DFT results

Ag3UBr2F6 (C2/m) was studied in r²SCAN+U shifted to the HSE06 gap, where its onset of direct absorption at 1 per μm equals 3.09 eV, its calculated onset above band gap equals 0.15 eV, its onset of direct absorption at 10 per μm equals 4.42 eV, its direct absorption at 589 nm equals 0.00 per μm and its efficiency of an ideal solar cell 0.5 μm thick by direct absorption equals 3.7 %.
Within r²SCAN+rVV10 shifted to the HSE06 gap, CH6N2 (P21/c) is found to have an onset of direct absorption at 1 per μm of 6.52 eV, a calculated onset above band gap of 1.12 eV, an onset of direct absorption at 10 per μm of 7.30 eV, a direct absorption at 589 nm of 0.00 per μm and an efficiency of an ideal solar cell 0.5 μm thick by direct absorption of 0.0 %.
Within r²SCAN shifted to the HSE06 gap, Al3O4F (Cc) is found to have an onset of direct absorption at 1 per μm of 7.58 eV, a calculated onset above band gap of 0.18 eV, an onset of direct absorption at 10 per μm of 8.72 eV, a direct absorption at 589 nm of 0.00 per μm and an efficiency of an ideal solar cell 0.5 μm thick by direct absorption of 0.0 %.
Na2ZnP2O7 (disodium zinc pyrophosphate) (P42/mnm) was studied in r²SCAN shifted to the HSE06 gap, where its onset of direct absorption at 1 per μm equals 6.83 eV, its calculated onset above band gap equals 0.72 eV, its onset of direct absorption at 10 per μm equals 7.90 eV, its direct absorption at 589 nm equals 0.00 per μm and its efficiency of an ideal solar cell 0.5 μm thick by direct absorption equals 0.0 %.
Fe2ScO2(BO3) (Pbam) was studied in r²SCAN+U shifted to the HSE06 gap, where its onset of direct absorption at 1 per μm equals 3.68 eV, its calculated onset above band gap equals 0.84 eV, its onset of direct absorption at 10 per μm equals 4.38 eV, its direct absorption at 589 nm equals 0.00 per μm and its efficiency of an ideal solar cell 0.5 μm thick by direct absorption equals 1.1 %.
the bismuth magnesium indium chloride BiMgInCl6 (P-31c) was studied in r²SCAN+rVV10 shifted to the HSE06 gap, where its onset of direct absorption at 1 per μm equals 3.72 eV, its calculated onset above band gap equals 0.13 eV, its onset of direct absorption at 10 per μm equals 3.94 eV, its direct absorption at 589 nm equals 0.00 per μm and its efficiency of an ideal solar cell 0.5 μm thick by direct absorption equals 0.5 %.
Within r²SCAN shifted to the HSE06 gap + SOC, the cesium bismuth beryllium chloride CsBiBe2Cl8 (R-3) is found to have an onset of direct absorption at 1 per μm of 3.40 eV, a calculated onset above band gap of 0.02 eV, an onset of direct absorption at 10 per μm of 3.52 eV, a direct absorption at 589 nm of 0.00 per μm and an efficiency of an ideal solar cell 0.5 μm thick by direct absorption of 1.7 %.
Within r²SCAN shifted to the HSE06 gap, NaGaSi3O8 (P-1) is found to have an onset of direct absorption at 1 per μm of 7.13 eV, a calculated onset above band gap of 0.65 eV, an onset of direct absorption at 10 per μm of 7.99 eV, a direct absorption at 589 nm of 0.00 per μm and an efficiency of an ideal solar cell 0.5 μm thick by direct absorption of 0.0 %.
Within r²SCAN+rVV10 shifted to the HSE06 gap, MgZn2Br6·6H2O (Immm) is found to have an onset of direct absorption at 1 per μm of 5.14 eV, a calculated onset above band gap of 0.05 eV, an onset of direct absorption at 10 per μm of 5.78 eV, a direct absorption at 589 nm of 0.00 per μm and an efficiency of an ideal solar cell 0.5 μm thick by direct absorption of 0.0 %.
the lithium strontium vanadium chloride Li2SrVCl6 (R3) was studied in r²SCAN+U shifted to the HSE06 gap, where its onset of direct absorption at 1 per μm equals 4.55 eV, its calculated onset above band gap equals 0.09 eV, its onset of direct absorption at 10 per μm equals 6.90 eV, its direct absorption at 589 nm equals 0.00 per μm and its efficiency of an ideal solar cell 0.5 μm thick by direct absorption equals 0.0 %.
Within r²SCAN shifted to the HSE06 gap, Ba2ZnSc(BO3)3 (P-1) is found to have an onset of direct absorption at 1 per μm of 6.29 eV, a calculated onset above band gap of 0.29 eV, an onset of direct absorption at 10 per μm of 6.56 eV, a direct absorption at 589 nm of 0.00 per μm and an efficiency of an ideal solar cell 0.5 μm thick by direct absorption of 0.0 %.
Na2HAt (P4/nmm) was studied in r²SCAN shifted to the HSE06 gap + SOC, where its onset of direct absorption at 1 per μm equals 3.42 eV, its calculated onset above band gap equals 0.02 eV, its onset of direct absorption at 10 per μm equals 3.92 eV, its direct absorption at 589 nm equals 0.00 per μm and its efficiency of an ideal solar cell 0.5 μm thick by direct absorption equals 1.5 %.
Within r²SCAN shifted to the HSE06 gap + SOC, the cesium ytterbium iodide CsYbI3 (Pnma) is found to have an onset of direct absorption at 1 per μm of 2.95 eV, a calculated onset above band gap of 0.01 eV, an onset of direct absorption at 10 per μm of 6.80 eV, a direct absorption at 589 nm of 0.00 per μm and an efficiency of an ideal solar cell 0.5 μm thick by direct absorption of 5.1 %.
Within r²SCAN+rVV10 shifted to the HSE06 gap, C7H9LiO9S (P-1) is found to have an onset of direct absorption at 1 per μm of 3.29 eV, a calculated onset above band gap of 0.11 eV, an onset of direct absorption at 10 per μm of 4.10 eV, a direct absorption at 589 nm of 0.00 per μm and an efficiency of an ideal solar cell 0.5 μm thick by direct absorption of 1.7 %.
Within r²SCAN+rVV10 shifted to the HSE06 gap, RuSiON5H12F7 (Pc) is found to have an onset of direct absorption at 1 per μm of 5.57 eV, a calculated onset above band gap of 0.92 eV, an onset of direct absorption at 10 per μm of 5.60 eV, a direct absorption at 589 nm of 0.00 per μm and an efficiency of an ideal solar cell 0.5 μm thick by direct absorption of 0.0 %.
Within r²SCAN+U shifted to the HSE06 gap, the barium zinc titanium fluoride BaZnTiF7 (P21/c) is found to have an onset of direct absorption at 1 per μm of 6.64 eV, a calculated onset above band gap of 3.22 eV, an onset of direct absorption at 10 per μm of 7.98 eV, a direct absorption at 589 nm of 0.00 per μm and an efficiency of an ideal solar cell 0.5 μm thick by direct absorption of 0.3 %.
CsU(AsO4)2 (P-3m1) was studied in r²SCAN+U shifted to the HSE06 gap, where its onset of direct absorption at 1 per μm equals 4.52 eV, its calculated onset above band gap equals 0.59 eV, its onset of direct absorption at 10 per μm equals 4.82 eV, its direct absorption at 589 nm equals 0.00 per μm and its efficiency of an ideal solar cell 0.5 μm thick by direct absorption equals 0.0 %.
Within r²SCAN+rVV10 shifted to the HSE06 gap, C11H16N2O6Zn (P1) is found to have an onset of direct absorption at 1 per μm of 5.35 eV, a calculated onset above band gap of 0.04 eV, an onset of direct absorption at 10 per μm of 5.87 eV, a direct absorption at 589 nm of 0.00 per μm and an efficiency of an ideal solar cell 0.5 μm thick by direct absorption of 0.0 %.
Ca2P2Se6 (P21/c) was studied in r²SCAN shifted to the HSE06 gap, where its onset of direct absorption at 1 per μm equals 3.33 eV, its calculated onset above band gap equals 0.14 eV, its onset of direct absorption at 10 per μm equals 3.49 eV, its direct absorption at 589 nm equals 0.00 per μm and its efficiency of an ideal solar cell 0.5 μm thick by direct absorption equals 2.2 %.
the sodium nickel iron fluoride NaNiFeF6 (P-31c) was studied in r²SCAN+U shifted to the HSE06 gap, where its onset of direct absorption at 1 per μm equals 4.44 eV, its calculated onset above band gap equals 0.03 eV, its onset of direct absorption at 10 per μm equals 4.45 eV, its direct absorption at 589 nm equals 0.00 per μm and its efficiency of an ideal solar cell 0.5 μm thick by direct absorption equals 0.0 %.
Within r²SCAN shifted to the HSE06 gap, La2GaN3 (C2/c) is found to have an onset of direct absorption at 1 per μm of 2.98 eV, a calculated onset above band gap of 0.35 eV, an onset of direct absorption at 10 per μm of 3.33 eV, a direct absorption at 589 nm of 0.00 per μm and an efficiency of an ideal solar cell 0.5 μm thick by direct absorption of 4.6 %.
Within r²SCAN shifted to the HSE06 gap, Sr(N3)2 (strontium diazide) (Fddd) is found to have an onset of direct absorption at 1 per μm of 5.34 eV, a calculated onset above band gap of 0.38 eV, an onset of direct absorption at 10 per μm of 5.52 eV, a direct absorption at 589 nm of 0.00 per μm and an efficiency of an ideal solar cell 0.5 μm thick by direct absorption of 0.0 %.
the neodymium promethium aluminum oxide NdPmAl2O6 (Imm2) was studied in r²SCAN shifted to the HSE06 gap (remark: 4f levels left out), where its onset of direct absorption at 1 per μm equals 5.94 eV, its calculated onset above band gap equals 0.65 eV, its onset of direct absorption at 10 per μm equals 6.82 eV, its direct absorption at 589 nm equals 0.00 per μm and its efficiency of an ideal solar cell 0.5 μm thick by direct absorption equals 0.0 %.
Within r²SCAN+rVV10 shifted to the HSE06 gap, the rubidium ytterbium iodide Rb2YbI4 (I4/mmm) is found to have an onset of direct absorption at 1 per μm of 3.15 eV, a calculated onset above band gap of 0.03 eV, an onset of direct absorption at 10 per μm of 4.00 eV, a direct absorption at 589 nm of 0.00 per μm and an efficiency of an ideal solar cell 0.5 μm thick by direct absorption of 3.0 %.